Computed values

formula & symmetry & system & functional & remark & result \\
\hline
interstitial H near the interface of amorphous HfO2 on monolayer WSe2 & - & 0.3 Å into the monolayer WSe2 from interface 2, bonded to 1 O at charge +1, bonded to 1 Se at charge -1, Fermi level at the VBM of monolayer WSe2, against H2 molecules & r²SCAN+rVV10 & one site in one model; includes a wider rearrangement of the stack; the defect moves or rebonds away from this site; its depth differs with its charge; not checked against measurements & formation energy (q = +1) -1.34 eV \\
zinc-blende InP & F-43m & Mn on In's site, charge -1, spin 5/2, about Td symmetry, nucleus: P with 4 In at 2.56 Å, 10.55 Å from the atom with the most spin, mean of 12 alike & PBEsol on HSE06 geometries & the isotropic part lacks core polarization; in a test radical the isotropic part was over 25% off the all-electron value & ³¹P Fermi contact hyperfine constant 1.35 MHz; dipolar ³¹P hyperfine coupling T (A∥ = A$_{iso}$ + 2T) 0.11 MHz \\
the reaction TaF5* → TaF4* + F* on Al-terminated Al3Ta(110) precovered with 2.9 I per nm² & - & 1.4 nm² cell & rev-vdW-DF2 & this method puts whole depositions too far uphill; an adsorbed state may be short-lived & energy of reaction with all species adsorbed separately -0.14 eV \\
homogeneous gas reaction in which ZrH$_2$F$_2$ and SiH$_4$ swap ligands to yield ZrH$_3$F and SiH$_3$F & - & - & ωB97X-D3(BJ) & - & ΔS‡(298 K, 1 bar) relative to separated reactants on the singlet surface -144.3 J/(mol K); ZPE contribution to ΔH‡ relative to the separated reactants on the singlet surface 9.8 kJ mol⁻¹ \\
gaseous InCl2(PH3) & - & name: dichloro(phosphine)indium & binary-encounter-Bethe (BEB) theory on G0W0 levels//ωB97X-D3(BJ) & not checked against measurements & σ$_{ion}$ (total, electron impact, 10 eV) 0.227 Å²; σ$_{ion}$ (total, electron impact, 12 eV) 1.06 Å²; σ$_{ion}$ (total, electron impact, 15 eV) 3.53 Å²; σ$_{ion}$ (total, electron impact, 20 eV) 7.52 Å²; σ$_{ion}$ (total, electron impact, 30 eV) 12.5 Å²; σ$_{ion}$ (total, electron impact, 50 eV) 16.2 Å² \\
titanium diboride & P6/mmm & vacancy-mediated migration of Pt, substitutional on the Ti site, paired with V_Ti & optB86b-vdW on r²SCAN geometries & the same calculation in r2SCAN missed its lab check; may not be converged with the cell's size & Q at fixed vacancy concentration 4.59 eV \\
OH-terminated α-cristobalite SiO$_2$(101) with 4.9 OH nm⁻² as single silanols & - & reaction O-Ti(OEt)3* + H → O-Ti(OEt)2* + EtOH (ligand's removal by a hydrogen atom; following O-H* + Ti(OEt)4 → O-Ti(OEt)3* + EtOH; the grafted Ti is bonded to one O of the surface), simulation cell of area 1.63 nm² & transition-state theory on HSE06-D3(BJ)//r²SCAN+rVV10 with a ωB97M-V cluster correction & not checked against measurements & log10(r/s⁻¹) per free site from the gas at 1 Torr and 100 °C -0.4; log10(r/s⁻¹) per free site from the gas at 1 Torr and 200 °C 0.7; log10(r/s⁻¹) per free site from the gas at 1 Torr and 300 °C 1.3; log10(r/s⁻¹) per free site from the gas at 1 Torr and 400 °C 1.8 \\
hydroxylated (0001) surface of α-Al$_2$O$_3$ at OH coverages of 5.1 nm⁻² (terminal) and 5.1 nm⁻² (bridging) & - & band of the bend of OH bonded to Al (one mode per cell), simulation cell of 1.4 nm² & rev-vdW-DF2 & such values missed their lab check in r2SCAN+rVV10 & harm. freq. 672 cm-1 \\
wurtzite aluminium nitride & P6$_3$mc & O-O pair (O$_{\mathrm{N}}$–O$_{\mathrm{N}}$), charge -1, spin 1/2, about C1 symmetry, nucleus: Al with 1 O at 1.91 Å and 3 N at 1.93 to 1.98 Å, with the most spin & PBEsol on HSE06 geometries & this charge is never the stable one; the isotropic part lacks core polarization & a$_{iso}$(²⁷Al) 194 MHz; ²⁷Al anisotropic hyperfine constant b (A∥ = a + 2b) 11.8 MHz \\
α-In$_2$Se$_3$-type AlGaS$_2$Se monolayer, atomic planes S/Al/Se/Ga/S from bottom to top & - & the polar form is the one with its fourfold metal below, in a form with sixfold metals and the middle anion off-centre, on its own relaxed lattice & LDA & not checked against measurements & energy relative to the polar phase -229.90 meV per 5-atom cell \\
wolfram & Im$\bar{3}$m & ordered alloy with lithium at a site fraction x = 1/16 on the tungsten sublattice, neutral W$_{15}$Li supercell, space group Pm-3m, uniaxial tension along [100], transverse stresses relaxed & r2SCAN & - & true tensile stress σ at ε = 15% 28.2 GPa; true tensile stress σ at ε = 17.5% 27.5 GPa \\
gas-phase protonolysis TS for In(CH3)3 + (CH3)2NNH2 → In(CH3N(CH3)NH)(CH3)2 + CH4 & - & singlet pathway & ωB97X-D3(BJ) & - & imaginary-mode wavenumber (magnitude) 1554 cm-1; Hirshfeld fragment charge (first reactant) 0.04 e \\
V2AlC & P63/mmc & Mo migration by the vacancy mechanism, on Al's site, paired with a vacancy of Al & PBEsol on r²SCAN geometries & the same calculation in r2SCAN missed its lab check & Q at fixed vacancy concentration 1.24 eV \\
reaction TiCpCl3* + H* → TiCl3* + CpH* on Si/Ti-terminated Ti5Si3(0001) & - & - & r²SCAN+rVV10//rev-vdW-DF2 & this method puts whole depositions too far uphill; run without spin, with rev-vdW-DF2's change with spin added; the program warned about an electronic state & energy of reaction with all species adsorbed separately -0.42 eV \\
Si$_2$Cl$_6$ adsorbed on monolayer WSe$_2$ (freestanding) & - & intact molecule, surface coverage 0.66 nm^-2 & ωB97M-V//r²SCAN+rVV10 & not checked against measurements & E$_{ads}$ (negative for stable adsorption) -0.61 eV \\
bare tetragonal SrTiO3(001), TiO2-ended & - & ordered monolayer of the phosphonic acid C12H27O3P (R-PO(OH)2 → RPO3H* + H*, R = dodecyl, H* on a surface anion) & optB88-vdW on rev-vdW-DF2 geometries & this kind of calculation missed its lab check; at one density or more, a proton has passed between the heads, so the equation gives their average form & coverage Γ of lowest E per molecule (tested at 2.2, 3.3 and 4.95) 3.30 molecules/nm² \\